[r²SCAN] amorphous InGaZnO4 of low density (4.75 g/cm³), Zn atom (bonded to 4 O; 3.41 Å from the defect) at an O vacancy holding one H (charge -1; as H on metal; the missing O was bonded to 2 In, 1 Ga and 1 Zn; nearest metals Ga at 1.7 Å, Zn at 2.6 Å, In at 2.6 Å, In at 3.0 Å and Zn at 3.4 Å) (remark: such values missed their lab check; a learned potential made the glass; it may ionize in a larger cell; metals trap two of the electrons, and in HSE06 such forms are almost never as stable as charge +1; includes a lasting rearrangement of the glass): quadrupole coupling C_Q of ⁶⁷Zn = 19.4 MHz, field-gradient asymmetry η = 0.58